AgBi2VO6 (R3) was studied in DFT (r2SCAN), where its theoretical direct gap Eg^dir equals 1.84 eV and its theoretical band gap in the presence of spin-orbit coupling equals 1.55 eV.
Cm2BrCl5 (Pm) was studied in hybrid DFT (HSE06), where its theoretical direct gap Eg^dir equals 5.25 eV and its theoretical band gap in the presence of spin-orbit coupling equals 4.94 eV.
CsBi(SeO4)2 (R-3) was studied in hybrid DFT (HSE06), where its theoretical direct gap Eg^dir equals 4.88 eV, its theoretical band gap in the presence of spin-orbit coupling equals 4.29 eV and its theoretical minimum direct band gap with spin-orbit coupling equals 4.34 eV.
K3Ca2UO6 (C2/m) was studied in hybrid DFT (HSE06), where its theoretical direct gap Eg^dir equals 4.03 eV.
Within r²SCAN+rVV10, Ba2TeSe (R-3m) is found to have a theoretical direct gap Eg^dir of 2.28 eV and a theoretical band gap in the presence of spin-orbit coupling of 1.73 eV.
Within hybrid DFT (HSE06), AgInCr4S8 (F-43m) is found to have a theoretical direct gap Eg^dir of 1.36 eV.
C8H10F2N6O3 (P-1) was studied in hybrid DFT (HSE06), where its theoretical direct gap Eg^dir equals 4.05 eV and its theoretical band gap in the presence of spin-orbit coupling equals 3.96 eV.
Mg3HgTe4 (P-43m) was studied in GW (G0W0@r²SCAN), where its theoretical direct gap Eg^dir equals 2.49 eV, its Z(VBM) equals 0.77, its renormalisation factor Z at the conduction-band minimum equals 0.79, its theoretical band gap in the presence of spin-orbit coupling equals 2.24 eV and its theoretical minimum direct band gap with spin-orbit coupling equals 2.24 eV.
Within hybrid DFT (HSE06), NaBaBi (P-62m) is found to have a theoretical direct gap Eg^dir of 0.90 eV, a theoretical band gap in the presence of spin-orbit coupling of 0.45 eV and a theoretical minimum direct band gap with spin-orbit coupling of 0.45 eV.
CaPdF4 (P21/c) was studied in hybrid DFT (HSE06), where its theoretical direct gap Eg^dir equals 3.92 eV.
Within hybrid DFT (HSE06), BaBeCl4 (Pnna) is found to have a theoretical direct gap Eg^dir of 6.88 eV and a theoretical band gap in the presence of spin-orbit coupling of 6.88 eV.
RbCe2Br8 (P-1) was studied in hybrid DFT (HSE06), where its theoretical direct gap Eg^dir equals 0.33 eV.
rutile MnF2 (P4_2/mnm) was studied in GW (G0W0@r²SCAN), where its theoretical direct gap Eg^dir equals 6.10 eV, its theoretical band gap in the presence of spin-orbit coupling equals 6.07 eV, its Z(VBM) equals 0.77 and its renormalisation factor Z at the conduction-band minimum equals 0.86. In the lab, MnF2 (P42/mnm) shows a band gap of 9.0 eV (rutile).
NiAsO2 (P1) was studied in hybrid DFT (HSE06), where its theoretical direct gap Eg^dir equals 2.17 eV.
SrRhAtO6 (P312) was studied in DFT (r2SCAN), where its theoretical direct gap Eg^dir equals 0.85 eV, its theoretical band gap in the presence of spin-orbit coupling equals 0.67 eV and its theoretical minimum direct band gap with spin-orbit coupling equals 0.77 eV.
Within hybrid DFT (HSE06), RbTl2VCl6 (R-3) is found to have a theoretical direct gap Eg^dir of 2.89 eV and a theoretical band gap in the presence of spin-orbit coupling of 2.80 eV.
Within r²SCAN+rVV10, Na3Ce2USe6 (C2/m) is found to have a theoretical direct gap Eg^dir of 0.44 eV and a theoretical band gap in the presence of spin-orbit coupling of 0.31 eV.
Within hybrid DFT (HSE06), C12H10O2S2 (P2_1/c) is found to have a theoretical direct gap Eg^dir of 2.67 eV and a theoretical band gap in the presence of spin-orbit coupling of 2.66 eV.
CsDyCdTe3 (Cmcm) was studied in hybrid DFT (HSE06) (remark: 4f levels left out), where its theoretical direct gap Eg^dir equals 2.26 eV, its theoretical band gap in the presence of spin-orbit coupling equals 1.94 eV and its theoretical minimum direct band gap with spin-orbit coupling equals 2.01 eV.
Cs2CaMgSb2 (P-4m2) was studied in hybrid DFT (HSE06), where its theoretical direct gap Eg^dir equals 1.90 eV, its theoretical band gap in the presence of spin-orbit coupling equals 1.61 eV and its theoretical minimum direct band gap with spin-orbit coupling equals 1.72 eV.
Within hybrid DFT (HSE06), BaY4Si3O13 (P6_3) is found to have a theoretical direct gap Eg^dir of 6.24 eV and a theoretical band gap in the presence of spin-orbit coupling of 6.24 eV.
CsZn2AsH2 (Cmcm) was studied in hybrid DFT (HSE06), where its theoretical direct gap Eg^dir equals 2.87 eV and its theoretical band gap in the presence of spin-orbit coupling equals 2.70 eV.
Within hybrid DFT (HSE06), NaSmSiO4 (Pnma) (remark: 4f levels left out) is found to have a theoretical direct gap Eg^dir of 6.00 eV.
GdBiO2I2 (P4mm) was studied in r²SCAN+rVV10, where its theoretical direct gap Eg^dir equals 2.59 eV and its theoretical band gap in the presence of spin-orbit coupling equals 1.65 eV.
Within hybrid DFT (HSE06), NaSc2PaO6 (R3) is found to have a theoretical direct gap Eg^dir of 5.21 eV, a theoretical band gap in the presence of spin-orbit coupling of 5.01 eV and a theoretical minimum direct band gap with spin-orbit coupling of 5.02 eV.
Within hybrid DFT (HSE06), Ca2MnIrO6 (P2_1/c) is found to have a theoretical direct gap Eg^dir of 1.08 eV.
Ca2CoF6 (P2_1/c) was studied in hybrid DFT (HSE06), where its theoretical direct gap Eg^dir equals 5.06 eV.
Within hybrid DFT (HSE06), Pr3Sb5O12 (I-43m) (remark: 4f levels left out) is found to have a theoretical direct gap Eg^dir of 4.28 eV, a theoretical band gap in the presence of spin-orbit coupling of 4.26 eV and a theoretical minimum direct band gap with spin-orbit coupling of 4.26 eV.
Within hybrid DFT (HSE06), Pb5Zr3Ti2O15 (Cm) is found to have a theoretical direct gap Eg^dir of 3.86 eV, a theoretical band gap in the presence of spin-orbit coupling of 3.62 eV and a theoretical minimum direct band gap with spin-orbit coupling of 3.62 eV.
Ba3MnPu2O9 (P-3m1) was studied in r²SCAN+U, where its theoretical direct gap Eg^dir equals 0.73 eV and its theoretical band gap in the presence of spin-orbit coupling equals 0.76 eV.
PaVO4 (Cmmm) was studied in hybrid DFT (HSE06), where its theoretical direct gap Eg^dir equals 2.42 eV and its theoretical band gap in the presence of spin-orbit coupling equals 2.42 eV.
Within hybrid DFT (HSE06), Sr2NbN3 (C2/c) is found to have a theoretical direct gap Eg^dir of 3.41 eV and a theoretical band gap in the presence of spin-orbit coupling of 3.36 eV.